Crystal & Space group & Functional & Elastic constant (C46) [GPa] \\
\hline
InWO2 & C2/m & r2SCAN+U & -8.4 \\